Computed values

crystal  space group  case  method  density of states within about 0.4 eV of the Fermi level [states/eV per atom]
C4 Si1 Ti2 W1  P3m1  molybdenum substitutional on tungsten, 1 in 4  r2SCAN+rVV10  0.323